Computed values

## lutetium disilicate (Lu2Si2O7) in P4_12_12, neutral vacant silicon site, vs. pure elements, 44 atoms/cell
SevenNet-0+D3(BJ) (machine-learned potential) results
formation energy: 12.18 eV

## Co2AlSi2 in P-3m1, Cd substituting for Al, 1 in 9
r2SCAN results
ΔE_sub: 2.59 eV

## MgCdZn3Te5 in Imm2
PET-MAD-S 1.6 (machine-learned potential) results
average volume per atom: 30.8 Å³/atom

## Cs2UO4 in I4/mmm
r2SCAN results
average volume per atom: 20.7 Å³/atom

## Ta5WAl2C4 in P-3m1, neutral W vacancy, 48-atom cell
HSE12s results
mean density of states in a window of roughly ±0.4 eV centred on EF: 0.208 states/eV per atom

## CaMnCl4 in P2/m, 2D slab, 1L
BEEF-vdW results
ionization potential (IP): 6.94 eV

## Ba3As2P in P-62m, neutral phosphorus-on-arsenic antisite, simulation box of 36 atoms
HSE06 results
theoretical max. energy gap near EF: 1.008 eV
theoretical E_LUMO − E_HOMO: 1.008 eV

## LaRuIrAsP in C222_1
MACE-MPA-0 (machine-learned potential) results
remark: doubtful: it relaxed to a cell whose proportions differ from the given one's by over 8%
transverse acoustic velocity vT in polycrystalline form: 2.015 km/s
θD from elastic constants: 255.5 K

## NbMo3Se6Te2 in P3m1, neutral vacant molybdenum site (site 2 of 3), simulation box of 36 atoms
LDA results
mean density of states in a window of roughly ±0.4 eV centred on EF: 0.462 states/eV per atom

## powellite (calcium molybdenum oxide), (101) surface, t_film = 9.5 Å
PBEsol results
surface energy per unit area: 0.59 J/m^2

## Sc6S2Se in C2/m
r2SCAN results
density ρ: 3.793 g/cm^3
average nearest-neighbor distance ⟨dNN⟩: 2.650 angstrom
lattice parameter a: 11.77 angstrom
cell parameter along the b axis: 3.572 angstrom
c lattice constant: 8.601 angstrom
conventional unit-cell parameter β: 90.48 °

## Ti2NiAu in P4mm, copper substituting for nickel, sublattice concentration 1/8
PBEsol results
mean density of states in a window of roughly ±0.4 eV centred on EF: 0.838 states/eV per atom

## Hf4ZnN2 in P21/m, neutral H interstitial, 28-atom cell
HISS results
mean density of states in a window of roughly ±0.4 eV centred on EF: 0.227 states/eV per atom

## Sc2Ni2In in P4/mbm, (100) surface, t_film = 3.5 Å
PBEsol results
remark: doubtful
mean density of states in a window of roughly ±0.2 eV centred on EF: 0.813 states/eV per atom

## In2GaAsSb2 in I-4m2
MACE-MPA-0 (machine-learned potential) results
min. optical phonon freq. at Γ (imag. as negative): 51.08 cm⁻¹

## Ba2CuO3 in Immm
rMS-RPBEl results
mean density of states in a window of roughly ±0.4 eV centred on EF: 0.120 states/eV per atom